H interstitial in 3:1:1 (In:Ga:Zn) amorphous In-Ga-Zn oxide, simulation cell of 168 atoms, sample ID 7 / HISS + transition-state theory with r²SCAN prefactors (remark: a learned potential made the glass; the activation energy is too high, to judge by measurements) / log D (base 10, D in cm²/s) for the +1 charge state at 100 °C: -18.4 / log D (base 10, D in cm²/s) for the +1 charge state at 200 °C: -14.7 / log D (base 10, D in cm²/s) for the +1 charge state at 300 °C: -12.4 / log D (base 10, D in cm²/s) for the +1 charge state at 400 °C: -10.7